formula	space group	system	method	remark	result
triclinic Hf7ZrN8 (hafnium zirconium nitride)	P-1, no. 2	O incorporated on the N sublattice (site 3 of 4), 1/16 substitution	GGA-PBEsol	-	substitutional energy -0.99 eV
La6Al7	R-3m	(10-11) surface, 5.0 Å film	GGA-PBEsol	-	DOS within ~0.2 eV of EF 0.887 states/eV per atom
tetragonal Cr2Co intermetallic	I4/mmm, no. 139	-	DFT-LDA	doubtful: it includes the strain energy of another functional's geometry	ΔEf 0.06 eV/atom
trigonal CuZnTe2 (copper zinc telluride)	P3m1, no. 156	-	HSEsol	-	calculated band gap 0.00 eV